DFT results

rev-vdW-DF2//r2SCAN+rVV10 run on Cl-substituted a-InGaZnO4 (initially bare, 6.0 O nm⁻² replaced, 2 Cl for each), reaction O(surface) + 2 HCl(g) → 2 Cl(surface) + H2O(g), cell area 1.16 nm² (remark: not checked against measurements; a rebuilt layer, which a real surface needn't reach; one patch of a glass that a learned potential made) finished: mean energy change of the reaction on going from 3.4 nm⁻² to this coverage = -1.47 eV
LAK on r2SCAN geometries run on diamond-structure Si (Fd-3m) in which In replaces 0.781% of the atoms (N_In = 3.9×10²⁰ cm⁻³), periodically repeated neutral dopants, lattice constants fixed at the undoped r2SCAN values, no SOC (remark: the same calculation in HSE06 missed its lab check) finished: calculated carrier-induced bandgap shift at matched hole density (undoped host, uniform neutralising background) = 0.008 eV, optical mass of the pristine host at the same hole density with compensating jellium = 0.361 m₀, unscreened plasma frequency ħω_p (undoped host, same hole density, compensating jellium) = 1.22 eV
rev-vdW-DF2 run on N2H4* → NH2NH* + H* on Rh(111) at a MeCp precoverage of 1.9 nm⁻², A = 1.57 nm² finished: r(N···H) of the scissile bond in the transition structure = 1.54 angstrom, rigid-slab imaginary frequency at the first-order saddle point, given as a positive number = 841 cm⁻¹, net charge on the adsorbate at the saddle point (Bader partitioning) = -0.06 e, ΔE_ZPE‡ for the forward reaction = -0.22 eV
r2SCAN on HSE06 geometries run on AlN, complex formed by a hafnium dopant on an aluminum site and a germanium dopant on an aluminum site, charge -1, spin 1/2, about Cs symmetry, nucleus: Ge with 3 N at 1.99 to 2.00 Å and 1 Hf at 2.59 Å, part of the defect, 2.59 Å from the atom with the most spin (remark: the isotropic part lacks core polarization) finished: ⁷³Ge Fermi contact hyperfine interaction = 84.9 MHz, anisotropic ⁷³Ge hyperfine coupling constant b (A∥ = a + 2b) = -6.40 MHz
harmonic transition-state theory on r2SCAN+rVV10//rev-vdW-DF2 run on the reaction SiHCl2* → SiCl2* + H* on Si-terminated HfSi(210) (axes b < c < a) (remark: the same calculation in rev-vdW-DF2 missed its lab check on barriers) finished: lg(k_fwd/s⁻¹) at 200 °C = 7.6, lg(k_fwd/s⁻¹) at 300 °C = 8.6, lg(k_fwd/s⁻¹) at 400 °C = 9.3, 300 °C reverse rate constant per site at unit coverages, log10(k/s⁻¹) = 10.3
rev-vdW-DF2 run on Co(CO)4 adsorbed on Al/Co-terminated CoAl(110) precovered with 2.2 CH3CH(CH2)CH3 per nm², 0.91 nm² cell (remark: this method missed its lab check on clean surfaces; it may split as it lands) finished: adsorption energy (negative values indicate binding) = -4.17 eV
DD-r2SCAN run on molybdenite (MoS2) in P63/mmc, no. 194, titanium dopant on a molybdenum site, spin state with total moment 0 μB for defect charge 0 and 1 μB for defect charge -1 (remark: such barriers missed their lab check, and real ones can be far lower) finished: Marcus hole-capture barrier, q = -1 = 1.11 eV
r2SCAN ΔSCF on r2SCAN+rVV10 geometries run on TiO2(001) (anatase, hydroxylated, terminal OH at 4.7 nm⁻²), surface Ti atom (bonded to 5 O, and to O of the adsorbate; 1.5 Å below the adsorbate-free surface's top heavy atom) beside adsorbed atomic O, adsorbed at a surface density of 0.78 × 10¹⁴ per cm² (remark: the real surface's full reconstruction is left out; a bond of the surface opens; less sure for a transition metal in a compound) finished: Ti 2p3/2 chemical shift referenced to the substrate's own Ti 2p3/2 line = -0.35 eV, initial-state component of the Ti 2p3/2 binding energy shift with respect to the substrate line = -0.63 eV, ΔBE_final(Ti 2p3/2) vs. substrate peak = 0.28 eV
rev-vdW-DF2 run on the reaction Al(N(CH3)2)3* → Al(N(CH3)2)2* + N(CH3)2* on Al-terminated θ-CuAl2(001) precovered with 2.2 dmap per nm², 1.83 nm² cell, dmap: 1-dimethylamino-2-propoxide (remark: this method missed its lab check on clean surfaces' barriers; the surface itself rearranges; the layer rearranges into a higher form than its reference, and a lower one may exist; any barrier to entering the layer is left out) finished: energy of the activated complex relative to the reactant in the gas phase = -0.10 eV
r2SCAN+rVV10 on rev-vdW-DF2 geometries run on pristine Co(0001), ordered monolayer of the phosphonic acid C12H11O3P (R-PO(OH)2 → RPO3H* + ½ H2, R = biphenyl-4-yl), 4.76 molecules/nm², 2 per cell (remark: this kind of calculation missed its lab check; such changes were mostly too negative) finished: change in work function after coating (Δφ) = -2.65 eV
DFT (r2SCAN) run on Zn2SnO4 (P4122) with 12.5% of the Zn sites occupied by Ta (3.1×10²¹ cm⁻³), periodically repeated neutral dopants, site with 6 O neighbors and point symmetry 1, r2SCAN lattice constants of the pristine host, no SOC (remark: not checked against measurements; its carriers are neither clearly free nor bound) finished: total magnetic moment per dopant = 0.87 Bohr magnetons, atom-resolved magnetic moment M(Ta) = 0.59 Bohr magnetons, magnetization on the sites adjacent to Ta = 0.04 Bohr magnetons
r2SCAN+rVV10 run on Cl-covered 4H-SiC(11-20) (bare starting surface, 7.5 Cl nm⁻²), reaction HCl(g) → Cl(surface) + 1/2 H2(g), cell area 1.07 nm² (remark: this method missed its lab check on metals) finished: mean differential reaction energy over the range from zero to this coverage = -1.46 eV
RPBE//r2SCAN+rVV10 run on α-cristobalite SiO2(101) with 4.9 single Si-OH groups per nm², reaction O-Ni(acac)* + H2O → O-Ni(OH)* + Hacac (co-reactant's ligand exchange; following O-H* + Ni(acac)2 → O-Ni(acac)* + Hacac; the grafted Ni is bonded to one O and one OH of the surface), surface supercell of 1.63 nm² (remark: r2SCAN+rVV10 missed its lab check on barriers; the saddle may be that of another motion) finished: barrier height referenced to the adsorbed state = 1.72 eV, TS energy vs. separated reactants = 1.49 eV, max(Ej − Ei) over all states i and later states j of the reaction path, including the desorbed state = 1.72 eV
ωB97M-V//r2SCAN+rVV10 run on Si0.5Ge0.5 (100) (2x1, H termination, 1 H/dimer atom), reaction Si-H* + Ti(NMe2)4 → Si-Ti(NMe2)3* + HNMe2 (ligand exchange on a hydrogen-ended surface), surface supercell of 1.22 nm² (remark: not checked against measurements; a lower path may exist; one random arrangement of the alloy; the saddle covers only part of the step) finished: barrier height referenced to the adsorbed state = 0.82 eV, TS energy vs. separated reactants = 0.06 eV, activation energy of the reverse reaction starting from the adsorbed products = 0.35 eV, max(Ej − Ei) over all states i and later states j of the reaction path, including the desorbed state = 0.82 eV
r2SCAN on HSE06 geometries run on monoclinic ZrO2 in P21/c, no. 14, complex formed by a scandium dopant on a zirconium site and a niobium dopant on a zirconium site, charge -1, spin 1/2, about C1 symmetry, nucleus: Zr with 7 O at 2.06 to 2.27 Å, 3.32 Å from the atom with the most spin finished: ∫(ρ↑ − ρ↓) dV over the atom's Voronoi cell = 0.000 electrons
DD-PBE0 on HSE06 geometries run on GaN, complex formed by a nitrogen vacancy and a manganese dopant on a gallium site, charge +2, spin 3/2, about Cs symmetry, nucleus: Ga with 4 N at 1.93 to 1.98 Å, 3.08 Å from the atom with the most spin, mean of 2 alike (remark: may be spin-contaminated; the isotropic part lacks core polarization) finished: A_iso(⁶⁹Ga) = 15.1 MHz, dipolar hyperfine coupling T(⁶⁹Ga) (A∥ = A_iso + 2T) = 1.41 MHz
harmonic transition-state theory on rev-vdW-DF2 run on surface reaction HCOOH_ads → CHOH_ads + O_ads on Ir(211) with 1.8 × 10¹⁴ cm⁻² of preadsorbed CH2CHCH2, A = 1.09 nm² (remark: this method missed its lab check on clean surfaces' barriers) finished: lg(k_fwd/s⁻¹) at 200 °C = 5.0, lg(k_fwd/s⁻¹) at 300 °C = 6.3, lg(k_fwd/s⁻¹) at 400 °C = 7.2, 300 °C reverse rate constant per site at unit coverages, log10(k/s⁻¹) = 1.6
hybrid DFT (HSE06) run on Ge-Ge + N complex at a regular bond near the GeO2/Ge(001) interface, 1.1 Å from interface 1 on the Ge side (remark: one site in one model; the defect moves or rebonds away from this site; includes a wider rearrangement of the stack; not checked against measurements) finished: BE relative to gas-phase atomic N (EF − EV = 0 in Ge, positive = favorable binding) = 3.75 eV, N binding energy with respect to the isolated atom, Fermi energy at the centre of the Ge band gap (positive if binding is favourable) = 3.42 eV
hybrid DFT (HSE06) run on BN in F-43m, O on N's site next to a vacancy of B, charge +1, spin 3/2, about C3v symmetry, nucleus: B with 4 N at 1.56 Å, 3.82 Å from the atom with the most spin, mean of 6 alike (remark: a state with opposed spins is lower; not HSE06's ground state; in a test radical the isotropic part was over 25% off the all-electron value) finished: principal ¹¹B hyperfine coupling constant of smallest magnitude = 0.35 MHz, middle ¹¹B hyperfine tensor eigenvalue (ordered by magnitude) = 0.41 MHz, largest-magnitude principal value of A(¹¹B) = 1.54 MHz, core-polarization correction to the ¹¹B Fermi-contact hyperfine coupling = -0.18 MHz
RPBE on r2SCAN geometries run on RuSi in Pm-3m, no. 221, dissolved Ag, rich limits from the elemental reference phases or the onset of spontaneous vacancy formation, neglecting secondary compound phases (remark: the same calculation in r2SCAN missed its lab check; may not be converged with the cell's size; this route is in doubt) finished: equilibrium activation energy Q for diffusion via Ru vacancies in the Ru-rich limit, measured from its lowest-energy site = 5.40 eV, Ru-rich equilibrium activation enthalpy of diffusion via V_Si, with its most stable site as the zero of energy = 2.30 eV, Si-rich equilibrium activation enthalpy of diffusion via V_Ru, with its most stable site as the zero of energy = 3.98 eV, equilibrium activation energy Q for diffusion via Si vacancies in the Si-rich limit, measured from its lowest-energy site = 2.77 eV
DFT (r2SCAN) run on alpha-Al2O3, complex formed by a hafnium dopant on an aluminum site and a fluorine dopant on an oxygen site, charge-state-specific ground-state geometry (remark: not checked against measurements) finished: relaxation volume in charge state +1 with the Fermi level at the valence band maximum = 13.8 Å³, V_rel (q = +1, EF = CBM) = 21.8 Å³
RPBE + harmonic transition-state theory on rescaled rev-vdW-DF2 geometries and vibrations run on outward diffusion of N at the Si-terminated hexagonal MoSi2(10-11) surface, the most weakly bound atom of an adsorbed layer of 5.6 N atoms/nm² (4 per cell), with the others left on the surface, from its most stable site 2.15 to 4.3 Å deep to that up to 2.15 Å deep (remark: not checked against measurements; the layer reconstructs the surface, and other reconstructions may be lower; a lower route may have been missed) finished: log₁₀(k/s⁻¹) at 200 °C = 6.7, log₁₀(k/s⁻¹) at 300 °C = 7.8, log₁₀(k/s⁻¹) at 400 °C = 8.6
hybrid DFT (HSE06) run on C substituting for O, with H added, near the a-HfO2/a-InGaZnO4 interface, 0.9 Å deep in a-InGaZnO4, measured from interface 1 (remark: one site in one model; this method missed its lab check) finished: Fermi contact coupling of 115In at the atom carrying the most spin, charge state +4 = 6275.2 MHz
hybrid DFT (HSE06) run on HfZrO4 in Pc, no. 7, complex formed by an aluminum dopant on a zirconium site and an aluminum dopant on a hafnium site, polar orthorhombic phase, Hf and Zr in alternate (001) planes, charge -1, spin 1/2, about C1 symmetry, nucleus: O with 1 Al at 1.95 Å, 1 Hf at 2.04 Å and 1 Zr at 2.17 Å, 2.46 Å from the atom with the most spin (remark: this charge is never the stable one) finished: smallest-magnitude principal value of the ¹⁷O hyperfine tensor = -2.60 MHz, intermediate-magnitude principal value of the ¹⁷O hyperfine tensor = -2.98 MHz, ¹⁷O HFC principal value Aii (greatest in magnitude) = -52.7 MHz, core-polarisation term of the isotropic ¹⁷O HFCC = 13.9 MHz